Calculations on a (10-10) slab of Ca3PdGa3Ge2 [P-62m] (film 6.0 angstroms in thickness) with MS-PBEl yield an electronic DOS in a window of about ±0.2 eV centered on the Fermi energy of 0.828 states/eV per atom. Calculations on the neutral O interstitial in TiRhCu [I4mm] (27-atom supercell, referenced to the pure elements) with PBEsol yield a defect formation energy of -1.45 eV. With PBEsol, we obtain for a (10-11) slab of NiAl6 [R-3] (film 13.8 angstroms in thickness) a specific surface energy of 1.16 J/m^2. Calculations on a neutral H interstitial in Hf2S3 [R-3] (30-atom cell) with HSE06 yield an electronic DOS in a window of about ±0.4 eV centered on the Fermi energy of 0.254 states/eV per atom. Calculations on a neutral Cs interstitial in Cs4AuBr3 [Cmmm] (32-atom supercell, referenced to the pure elements) with SevenNet-l3i5 (machine-learned potential) yield a defect formation energy of -0.19 eV. With r2SCAN, we obtain for Ag5ZnSb [P4/mmm] an electronic DOS in a window of about ±0.4 eV centered on the Fermi energy of 0.354 states/eV per atom, an isotropic shear modulus μ (Hill approximation) of 18.27 GPa, a Hill-averaged Young's modulus of 51.01 GPa, an elastic constant C11 of 89.70 GPa, an elastic constant C12 of 70.32 GPa and an elastic constant C13 of 82.91 GPa. Calculations on a neutral Cr-on-Ni antisite in L12 CrNi3 (32-atom host supercell, Cr-rich regime) with r2SCAN (remark: doubtful) yield a defect formation energy of 0.26 eV. With PBEsol, we obtain for a (010) slab of YHOS [P2_1/m] (film 5.8 angstroms in thickness) a specific surface energy of 0.83 J/m^2. Calculations on a neutral Sr-site vacancy in Sr2Ir2O7 [Fd-3m] (supercell of 44 atoms) with PBEsol yield an electronic DOS in a window of about ±0.4 eV centered on the Fermi energy of 0.695 states/eV per atom, an electron spin polarization in an energy window around E_F of -11.55 % and a highest spin magnetic moment among all atomic sites of 0.535 Bohr magnetons. Calculations on Cr2C [I4/mcm] with PBEsol yield an E_form of -0.04 eV atom⁻¹. Calculations on FeCo7Pt8 [C2/m] with PBEsol+DMFT yield a maximum dynamically screened moment of a d shell in the paramagnetic state of 2.728 Bohr magnetons and a largest equal-time local magnetic moment of any d shell of 2.917 Bohr magnetons. Calculations on a (010) slab of Ti2NbVO8 [Imm2] (film 9.8 angstroms in thickness) with PBEsol yield a total magnetic moment per atom of 0.17 μ_B/atom. Calculations on Ir substituting for Ni in 2H-BaNiO3 [P63/mmc] (1 in 6) with mBJ yield a theoretical largest eigenvalue gap in the neighborhood of the Fermi level of 0.977 eV and a theoretical E_gap (HOMO-LUMO) of 0.977 eV. With BEEF-vdW, we obtain for Ag5Cu4 [I4/mmm] a theoretical bandgap energy of 0.00 eV. With LDA, we obtain for a (100) slab of CaCoMnGe2 [I-4m2] (film 5.9 angstroms in thickness) a theoretical bandgap energy of 0.00 eV. With HSEsol, we obtain for the (010) surface of CsRb2LaF6 [C2/m] (10.5 Å film) an IP of 8.42 eV.